{"compound": "an O vacancy in amorphous In-Zn oxide (In:Zn = 1:1)", "system": "162-atom sample no. 1", "method": "DD-PBE0", "remark": "a learned potential made the glass; not checked against measurements; corrected for the glass's own relaxation", "long-range migration enthalpy Em from the ground-state site, q = +2 [eV]": 1.20}
{"compound": "reaction O2* → 2 O* on Mo/N-terminated β-Mo2N(001)", "method": "harmonic transition-state theory on RPBE//rev-vdW-DF2", "remark": "it probably has a faster way to split; no saddle, as the path falls straight to the products; a reactant or product has no intact minimum", "lg(k_rev/s⁻¹) at 300 °C, site-normalised, unit coverages": -17.1}
{"compound": "gas-phase reaction VH4 → VH3 + H", "method": "a collision-limit estimate on r2SCAN-D4//PBE0-D3(BJ)", "remark": "not checked against measurements", "log₁₀ of the upper-bound high-pressure-limit rate coefficient in s⁻¹ at 200 °C": -3.3, "log₁₀ of the upper-bound high-pressure-limit rate coefficient in s⁻¹ at 300 °C": 0.1, "log₁₀ of the upper-bound high-pressure-limit rate coefficient in s⁻¹ at 400 °C": 2.5}
{"compound": "gas-phase reaction Si(CH2Ph)(OMe)3 → Si(OMe)3 + CH2Ph", "method": "a collision-limit estimate on ωB97M-V//PBE0-D3(BJ)", "remark": "not checked against measurements", "log₁₀ of the upper-bound high-pressure-limit rate coefficient in s⁻¹ at 200 °C": -20.2, "log₁₀ of the upper-bound high-pressure-limit rate coefficient in s⁻¹ at 300 °C": -13.1, "log₁₀ of the upper-bound high-pressure-limit rate coefficient in s⁻¹ at 400 °C": -8.1}
{"compound": "gaseous MoF(NH2)", "system": "name: amidofluoromolybdenum", "method": "binary-encounter-Bethe (BEB) theory on Hartree-Fock orbitals with an ωB97M-V threshold", "remark": "not checked against measurements; Hartree-Fock's electronic state may differ from DFT's", "electron-impact total ionization cross section (TICS) at 50 eV [Å²]": 7.64, "electron-impact total ionization cross section (TICS) at 70 eV [Å²]": 8.26, "electron-impact total ionization cross section (TICS) at 100 eV [Å²]": 8.27, "electron-impact total ionization cross section (TICS) at 200 eV [Å²]": 6.92, "electron-impact total ionization cross section (TICS) at 500 eV [Å²]": 4.26, "electron-impact total ionization cross section (TICS) at 1000 eV [Å²]": 2.64}
{"compound": "an adlayer of N(CH3)2 on Si/Ti-terminated Ti5Si3(0001)", "system": "1.44 nm² cell", "method": "rev-vdW-DF2", "remark": "the program warned about an electronic state", "work function at an adsorbate density of 2.8 nm⁻² [eV]": 2.90, "mean atoms-in-molecules (Bader) net charge per adsorbate at 2.8 per square nanometre [e]": -0.72, "work function at an adsorbate density of 3.5 nm⁻² [eV]": 2.83, "mean atoms-in-molecules (Bader) net charge per adsorbate at 3.5 per square nanometre [e]": -0.73, "work function at an adsorbate density of 5.6 nm⁻² [eV]": 3.34}
{"compound": "a-Si3N4 with 4.3 NH2/nm² and 4.3 NH/nm²", "system": "reaction N-H* + Ru(dmbd)(CO)3 → N-Ru(CO)3(dmbd·H)* (Ru(dmbd)(CO)3 = tricarbonyl(2,3-dimethylbutadiene)ruthenium), cell footprint 1.16 nm², gas pressure set to 10 Pa", "method": "transition-state theory on rev-vdW-DF2//r2SCAN+rVV10", "remark": "this method missed its lab check on sticking probabilities; a lower path may exist; its edge-sharing tetrahedra may be unusually reactive; one patch of a glass that a learned potential made; the slab has a lower form; with estimated vibrations", "log10 of the first-order rate constant for reaction of the adsorbed species, in s⁻¹, at 250 °C": -3.9}
{"compound": "gas-phase dissociation ZrCp2Cl2⁻ → ZrCp2Cl + Cl⁻", "method": "ωB97M-V//ωB97X-D3(BJ)", "remark": "not checked against measurements", "dissociation energy at 0 K [eV]": 1.75}
{"compound": "non-crystalline InGaZnO4", "system": "O atom (bonded to 3 In and 1 Ga; 3.16 Å from the defect) at interstitial H (charge +1; as a hydroxyl; nearest metals Ga at 2.5 Å, Ga at 2.6 Å, In at 2.6 Å, Ga at 2.9 Å and Zn at 3.1 Å)", "method": "HSE06 on r2SCAN geometries", "remark": "such values missed their lab check; a learned potential made the glass", "¹⁷O NMR quadrupolar coupling parameter C_Q [MHz]": 3.76}
{"compound": "the reaction CHNH2* → CNH2* + H* on Al-terminated Al3Ti(110)", "method": "harmonic transition-state theory on optB88-vdW//rev-vdW-DF2", "remark": "the same calculation in rev-vdW-DF2 missed its lab check on barriers", "lg(k_fwd/s⁻¹) at 200 °C": 8.2, "lg(k_fwd/s⁻¹) at 300 °C": 9.1, "lg(k_fwd/s⁻¹) at 400 °C": 9.7, "lg(k_rev/s⁻¹) at 300 °C, site-normalised, unit coverages": 9.6}
{"compound": "reaction Ti(CH3CH(CH3)O)(CH3C(CH3)O)* → Ti(CH3CH(CH3)O)* + CH3C(CH3)O* on Si-terminated C49-TiSi2(021) (axes a < c < b)", "method": "RPBE//rev-vdW-DF2", "remark": "this method puts whole depositions too far uphill; the surface itself rearranges", "surface reaction energy ΔE, each adsorbate in its own cell [eV]": 0.38}
{"compound": "amorphous HfO2 with 6.7 OH per nm²", "system": "reaction C6H11O* + H* → C6H12O at a full inhibitor layer of 3-hexyne (bound by hexyne + H* → C6H11*; 2.5 per nm²), 1.19 nm² cell", "method": "transition-state theory on HSE06-D3(BJ)//r2SCAN+rVV10", "remark": "r2SCAN+rVV10 missed its lab check on layers' densities and losses; one patch of a glass that a learned potential made", "log10 of the site-normalised net rate (s⁻¹) at 150 °C, parallel reactions not considered": -2.2, "log10 of the site-normalised net rate (s⁻¹) at 250 °C, parallel reactions not considered": 1.9, "log10 of the site-normalised net rate (s⁻¹) at 350 °C, parallel reactions not considered": 4.6, "log10 of the site-normalised net rate (s⁻¹) at 450 °C, parallel reactions not considered": 6.6}
{"compound": "TiB2", "space_group": "P6/mmm, hexagonal", "system": "O_{i} migration, at the energy maximum along the (001) in-plane migration path, O 2-fold coordinated by B", "method": "r2SCAN", "minimum O-B distance [Å]": 1.42, "distance between the O atom and the closest B site of the perfect lattice [Å]": 1.09, "oxygen hopping distance [Å]": 1.00}
{"compound": "SiF3CH3(a) → CH3(a) + SiF3(a) at the Si-terminated TaSi2(10-12) surface", "method": "rev-vdW-DF2", "remark": "this method missed its lab check", "Ea from the adsorbed reactant [eV]": 1.64, "apparent activation energy relative to the gas-phase reactant [eV]": 1.33}
{"compound": "elementary step CCO* → C2* + O* on O-covered Rh(111) with 7.9 preadsorbed O atoms per nm²", "system": "simulation cell of 1.01 nm² in the surface plane", "method": "optB88-vdW//rev-vdW-DF2", "remark": "not checked against measurements; the layer rearranges into a higher form than its reference, and a lower one may exist; the search may have missed a lower arrangement of the layer", "surface reaction energy ΔE, each adsorbate in its own cell [eV]": 2.88}
{"compound": "CF3/CoSi2(111), clean surface, Si-Co-Si trilayer termination", "system": "coverage 0.91 per nm², reacted: split into CF2 (on Co and Si) and F (on Si), 1 C-F bond opened", "method": "vdW-DF2", "remark": "not checked against measurements; other products may be lower", "energy of reactive adsorption from the gas phase, negative for exothermic adsorption [eV]": -3.05}